First-principles data

MnTcO4F (C2/m) / r²SCAN+U shifted to the HSE06 gap / computed onset above band gap: 0.00 eV / onset of direct absorption at 10 per μm: 2.85 eV / direct absorption at 589 nm: 0.00 per μm / efficiency of an ideal solar cell 0.5 μm thick by direct absorption: 16.6 %